Task: estimate the G0W0 from r2SCAN + r2SCAN relaxation energies result for boron substituting for germanium (B_Ge) in rutile germanium dioxide (remark: the host's gap may be too narrow; the carriers probably lie mostly on the host's atoms; not converged with the cell's size; not checked against measurements).
Answer: triple donor level (3+/2+) above E_v 0.74 eV

Q: What does LAK on r2SCAN geometries give for an O atom (bonded to 2 In, 1 Ga and 1 Zn; 3.82 Å from the defect) at interstitial H (charge -1; as a hydroxyl; nearest metals Ga at 2.5 Å, Ga at 2.6 Å, Zn at 2.6 Å, In at 2.7 Å and Ga at 2.8 Å) in InGaZnO4 quenched into the amorphous state at 270 K ps⁻¹ (remark: such values missed their lab check; a learned potential made the glass; it may ionize in a larger cell; metals trap two of the electrons, and in HSE06 such forms are almost never as stable as charge +1; includes a lasting rearrangement of the glass)?
A: The ¹⁷O quadrupolar coupling constant C_Q is -2.20 MHz.

Task: estimate the DFT-PBEsol result for the band of the umbrella of GeH3 bonded to Ge (mixed with the umbrella of GeH3 bonded to Si; one mode per cell) at the reacting site after the step Ge2H6(g) → GeH3* + GeH3* (at neighbouring atoms of two dimers in one row (bare Si and bare Ge)) on Si (001) (2×1 phase, H-capped elsewhere) (2.4 nm² cell) (remark: not checked against measurements; the product may have lower forms).
Answer: infrared intensity I_⊥ (per cell, field perpendicular to the surface plane) 2.0 km/mol

Q: What does optB86b-vdW give for an AbA BcB-stacked WS2 bilayer at 0° twist (at -2% biaxial strain, sites lettered from the bottom, anions in capitals) (remark: not checked against measurements)?
A: The electrostatic potential of the top vacuum region relative to the bottom one is -50.1 mV, the rigid-layer shear (C) mode frequency is 16.7 cm^-1, the rigid-layer breathing mode frequency is 28.7 cm^-1, the energy splitting of the two highest occupied bands at K is 56 meV and the average electrostatic potential at the top-layer atoms relative to the bottom-layer atoms is -48.6 mV.

Q: What does r2SCAN+rVV10 give for a free-standing (101) slab of tetragonal (P42/nmc) ZrO2 with 5 cation layers (indexed on a 3.6 × 3.6 × 5.2 Å cell, with 2 H2O taken up on each face per 45 Å² cell) (remark: not checked against measurements)?
A: The ECN of cation layer 1 from each surface, averaged over the two sides is 5.8, the ECN of cation layer 2 from each surface, averaged over the two sides is 6.3 and the ECN of cation layer 3 from each surface, averaged over the two sides is 6.4.

Q: What does r2SCAN+rVV10 give for a surface Ru atom (bonded to O and 9 Ru, and to Cl of the adsorbate; 1.1 Å below the adsorbate-free surface's top heavy atom; one of 3 alike) beside reacted ClF3 (split into Cl (on Ru) and 3 × F (on Ru)) on Ru(0001) surface with a 1/4 ML p(2×2) oxygen adlayer in hcp hollow sites (coverage 0.99 per nm²) (remark: other products may be lower)?
A: The Ru-O bond distance is 2.01 angstrom, the Ru-Ru bond length (min) is 2.58 angstrom, the longest Ru–Ru bond is 2.84 angstrom and the Ru–Cl bond length to the adsorbate is 2.44 angstrom.

Task: estimate the r2SCAN+rVV10 result for the reaction Si-N + HBr → Si-Br + H-N of one molecule with one Si-N bond in a-Si2N2O (at one 1.75 Å bond picked as typical, with the attacked Si bonded to 2 O and 2 N, and the leaving N to 3 Si at angles of 131° and 132° to the bond, at the transition state) (remark: a learned potential made the glass).
Answer: partial charge of the attacked silicon from Bader analysis 2.96 e, net atomic charge of the leaving N from Bader analysis -1.96 e, AIM charge on the bromine atom from the reactant molecule -0.56 e and net Bader charge on the transferring H 0.40 e

Task: estimate the r2SCAN + Landauer transport result for the Σ11(332)[1-10] symmetric tilt boundary of an fcc Cu bicrystal (remark: this method missed its lab check).
Answer: area-specific resistance 0.185 fΩ m², mean electron reflectivity 17.2 % and Landauer–Büttiker conductance per unit area 0.9300 ×10¹⁵ S/m²

Task: estimate the HSE06 on r2SCAN geometries result for a Zn atom (bonded to 5 O at 1.97 to 2.31 Å) in amorphous In-Ga-Zn oxide (In:Ga:Zn = 2:3:1) (defect-free, quenched sample 1) (remark: such values missed their lab check; a learned potential made the glass).
Answer: ⁶⁷Zn C_Q -18.2 MHz

Q: What does DFT-r2SCAN give for wurtzite AlN with 12.5% Mg and 12.5% Sn on the cation sublattice (stress-free, one quasi-random Al36Mg6Sn6N48 cell)?
A: The c-axis longitudinal acoustic velocity with piezoelectric stiffening is 9.44 km/s.

Task: estimate the optB88-vdW//r2SCAN+rVV10 result for isopropoxodimethylaluminium adsorbed on a full inhibitor layer of aniline (bound by aniline + OH* → C6H6N* + H2O; 4.5 per nm²) on amorphous Al2O3 with 7.2 OH per 100 Å² of surface (1.11 nm² cell) (remark: not checked against measurements; one patch of a glass that a learned potential made; the slab has a lower form).
Answer: energy change on adsorption of the intact molecule (negative if bound) -0.69 eV

Q: What does DFT-r2SCAN give for an O atom (bonded to 1 Ga and 2 Zn; to 1 In, 2 Ga and 1 Zn without the defect; 3.10 Å from the defect) at interstitial H (charge +1; as a hydroxyl; nearest metals Zn at 2.4 Å, In at 2.6 Å, Zn at 2.6 Å, Ga at 2.7 Å and In at 2.8 Å) in amorphous phase of In-Ga-Zn-O with 2:1:1 cation stoichiometry (remark: such values missed their lab check; a learned potential made the glass; includes a lasting rearrangement of the glass)?
A: The ¹⁷O quadrupolar coupling constant C_Q is 4.43 MHz and the electric field gradient asymmetry parameter is 0.67.

Task: estimate the scalar-relativistic ωB97M-V result for a pair of neutral Co and Ba atoms in vacuum (lowest electronic state found, head-on collision, by centre-of-mass energy) (remark: not checked against measurements).
Answer: distance of closest approach at 1000 eV 0.629 angstrom and distance of closest approach at 3000 eV 0.4522 angstrom

Q: What does PBE0-D3(BJ)//ωB97X-D3(BJ) give for ion-pair production in the gas phase (e + CHBrI → CHBr⁺ + I⁻ + e) (remark: not checked against measurements)?
A: The 0 K thermochemical threshold energy is 8.55 eV.

Task: estimate the DFT-PBEsol result for wurtzite AlN with Zn on 8.33% of the cation sites and Hf on 8.33% of the cation sites ((0001) film at -2% biaxial strain, one quasi-random Al40Zn4Hf4N48 cell) (remark: the same calculation in HSE06 missed its lab check).
Answer: computed band gap E_g (counting any defect levels) 2.53 eV

Q: What does rev-vdW-DF2//r2SCAN+rVV10 give for the etch step (*Ge)Si(OH)3 + H2O(g) → *GeH + Si(OH)4(g) (H2O breaking the last Si-Ge back bond; once the site has reacted with 2 H2O) on Si0.5Ge0.5(100)-(2×1), with one H on each dimer atom (at the Si that starts bonded to O at 1.63, O at 1.64, O at 1.64 and Ge at 2.39 Å, whose 2.39 Å bond breaks, 1.22 nm² cell) (remark: r2SCAN+rVV10 missed its lab check on barriers; one random arrangement of the alloy)?
A: The activation energy from the adsorbed state is 1.09 eV and the transition-state energy relative to the separated reactants is 0.66 eV.

Q: What does ωB97M-V//ωB97X-D3(BJ) give for gaseous CS2 (name: carbon disulfide)?
A: The energy change of the cation on relaxation from the neutral geometry is 0.00 eV.

Task: estimate the PBE0-D3(BJ)//ωB97X-D3(BJ) result for gaseous SiCl3(acac) (name: (acetylacetonato)trichlorosilane) (remark: not checked against measurements).
Answer: vertical ionisation energy (VIE) 9.37 eV, adiabatic ionisation potential (AIP) for forming the cation as weakly bound fragments 8.76 eV, E(neutral) − E(anion) with both at the neutral equilibrium geometry 1.10 eV, adiabatic electron affinity 1.65 eV and anion vertical electron detachment energy (VEDE) 2.11 eV

Task: estimate the rev-vdW-DF2 result for the reaction CHC(C)OH* → CHC(C)O* + H* on Ir(211).
Answer: length of the breaking O-H bond in the transition state 1.41 angstrom, imaginary frequency of the transition state (magnitude, rigid slab) 1252 cm^-1, Bader charge on the adsorbate in the transition state (net) -0.50 e and ZPE correction to E_a,fwd -0.17 eV

Q: What does DFT (LDA) give for a parallel bilayer of MoSi2N4 in AbBcBbA BcCaCcB stacking (sites lettered from the bottom, anions in capitals, in an applied vertical field D/ε0, positive upward, atoms held fixed) (remark: not checked against measurements)?
A: The area-normalized OOP electronic polarizability over ε_0 (slope of the potential step ΔV vs. applied field) is 15.50 angstrom.

Q: What does r2SCAN+rVV10 give for antipolar orthorhombic (Pbca) ZrO2 doped with 12.5 cat.% Ga, charge-compensated by oxygen vacancies on 3.12% of the O sites (stress-free, one quasi-random Zr28Ga4O62 cell)?
A: The mean Bader charge on Ga atoms is 2.01 e, the mean Bader charge on Zr atoms is 2.68 e and the mean Bader charge on O atoms is -1.34 e.

Q: What does LDA on r2SCAN+rVV10 geometries give for a free-standing (110) film of 6 cation layers cut from tetragonal (P42/nmc) HfO2 (indexed on a 3.6 × 3.6 × 5.2 Å cell, bare, held to its symmetry) (remark: not checked against measurements; keeps its phase only while its symmetry is held)?
A: The surface energy σ (mean of both faces) is 2.25 J m-2, the relative energy with the bulk monoclinic (P21/c) phase set to zero is 724.1 meV per cation and the magnitude of the vacuum-level offset between the two faces is 0.00 eV.

Q: What does PBEsol + non-self-consistent spin-orbit coupling on rescaled r2SCAN geometries give for a free-standing 0.59 nm thick (101) film of WSi2 (space group I4/mmm) (6 atomic layers, both faces Si-terminated and cut 0.99 Å above the next W layer, 300 K, current along [1-1-1]) (remark: not checked against measurements)?
A: The ballistic conductance per unit width at E − E_F = -0.2 eV is 4.83 G₀/nm, the ballistic conductance per unit width at E − E_F = -0.1 eV is 5.10 G₀/nm, the ballistic conductance per unit width at E − E_F = +0.1 eV is 4.77 G₀/nm and the ballistic conductance per unit width at E − E_F = +0.2 eV is 3.54 G₀/nm.

Q: What does optB88-vdW//r2SCAN+rVV10 give for the reaction Ru(EtCp)(dmpd) → Ru(EtCp)* + dmpd* (Ru(EtCp)(dmpd) = (2,4-dimethylpentadienyl)(ethylcyclopentadienyl)ruthenium) at a full inhibitor layer of butylphosphonic acid (bound by BuPO3H2 → PC4H10O3* + ½ H2; 5.6 per nm²) on pristine (100) surface of TiN (1.78 nm² cell) (remark: not checked against measurements; a structure isn't fully relaxed; a surface atom is drawn up, over an unknown barrier; from a constrained structure, not a true saddle; its electronic state is in doubt)?
A: The transition-state energy relative to the separated reactants is 10.34 eV, the activation barrier from the adsorbed state is 10.95 eV and the E_TS(inhibited) − E_TS(uninhibited), each at its best site is 10.35 eV.